First-principles data

formula	case	theory	remark	result
amorphous phase of In-Ga-Zn-O with 5:1:3 cation stoichiometry	Zn atom (bonded to 4 O; 3.62 Å from the defect) at interstitial H (charge -1; as a hydroxyl; nearest metals Zn at 2.4 Å, Zn at 2.5 Å, In at 2.5 Å, In at 2.9 Å and In at 3.3 Å)	HSE06 on r2SCAN geometries	such values missed their lab check; a learned potential made the glass; it may ionize in a larger cell; metals trap two of the electrons, and in HSE06 such forms are almost never as stable as charge +1; includes a lasting rearrangement of the glass	⁶⁷Zn quadrupolar coupling constant C_Q 21.2 MHz
amorphous phase of In-Ga-Zn-O with 1:1:2 cation stoichiometry	Zn atom (bonded to 4 O at 1.93 to 2.04 Å) (the lower in coupling of 2 such), defect-free, melt-quenched sample 4	LAK on r2SCAN geometries	such values missed their lab check; a learned potential made the glass	⁶⁷Zn quadrupolar coupling constant C_Q -15.0 MHz
amorphous InGaZnO4	Zn atom (bonded to 4 O at 1.86 to 2.00 Å), defect-free, quenched sample 2	r2SCAN	such values missed their lab check; a learned potential made the glass	⁶⁷Zn quadrupolar coupling constant C_Q -22.3 MHz; electric field gradient asymmetry parameter 0.35
amorphous In-Ga-Zn oxide (In:Ga:Zn = 1:3:6)	Zn atom (bonded to 4 O; 3.27 Å from the defect) at interstitial H (charge +1; as a hydroxyl; nearest metals Zn at 2.5 Å, Zn at 2.7 Å, In at 2.7 Å, Zn at 2.7 Å and Ga at 2.8 Å)	HSE06 on r2SCAN geometries	such values missed their lab check; a learned potential made the glass; includes a lasting rearrangement of the glass	⁶⁷Zn quadrupolar coupling constant C_Q -17.9 MHz